Q: What does HSE06 give for CdHgZn$_{2}$Se$_{4}$ (No. 111) (lattice fixed to that of CdHgZn$_{2}$S$_{4}$) (remark: without LO-TO splitting)?
A: The top optical phonon is 260 cm-1.

Q: What does HSE06 give for V4NiPd (Cmmm) (-1.5% biaxial strain in the (001) plane) (remark: without LO-TO splitting)?
A: The top optical phonon is 333 cm-1.

Q: What does PET-OMat-S (machine-learned potential) give for CaSc$_{2}$Ir$_{3}$ (No. 123) (remark: without LO-TO splitting)?
A: The top optical phonon is 310 cm-1.

Task: estimate the r²SCAN result for aluminium sulfide (No. 12) (remark: without LO-TO splitting).
Answer: top optical phonon 480 cm-1

Task: estimate the PBEsol result for SrPbZnO2ICl (Cm) (remark: without LO-TO splitting).
Answer: top optical phonon 634 cm-1

Task: estimate the PBEsol result for Cd$_{2}$Hg$_{4}$STe$_{5}$ (No. 156) (+1.5% strain along the [1-100] axis, no transverse cell relaxation) (remark: without LO-TO splitting).
Answer: top optical phonon 257 cm-1

Task: estimate the rVV10 result for Sc2SSeTe (P21/m) (remark: without LO-TO splitting).
Answer: top optical phonon 314 cm-1

Task: estimate the PBEsol result for Mg2La2Pd (I4/mmm) (remark: without LO-TO splitting).
Answer: top optical phonon 212 cm-1

Task: estimate the SG4 result for CdSiF6 (R-3) (remark: without LO-TO splitting).
Answer: top optical phonon 696 cm-1

Q: What does PBEsol give for hexagonal perovskite barium nickelate (ε$_{biax}$ = +1% in the (0001) plane) (remark: without LO-TO splitting)?
A: The top optical phonon is 639 cm-1.

Q: What does HSE06 give for Ca$_{2}$RhGaN (No. 123) (remark: without LO-TO splitting)?
A: The top optical phonon is 720 cm-1.

Task: estimate the r²SCAN result for Ag$_{2}$PbSnCl$_{6}$ (No. 146) (remark: without LO-TO splitting).
Answer: top optical phonon 229 cm-1

Task: estimate the r²SCAN result for SrHOI (No. 186) (remark: without LO-TO splitting).
Answer: top optical phonon 3718 cm-1

Q: What does r²SCAN give for calcium metaantimonate (No. 12) (remark: without LO-TO splitting)?
A: The top optical phonon is 785 cm-1.

Task: estimate the CHGNet 0.3.0 (machine-learned potential) result for cobalt distannide (No. 140) (+3% strain along the [110] axis, no transverse cell relaxation) (remark: without LO-TO splitting).
Answer: top optical phonon 113 cm-1

Q: What does HSE06 give for TiTaAl$_{2}$ (No. 65) (remark: without LO-TO splitting)?
A: The top optical phonon is 334 cm-1.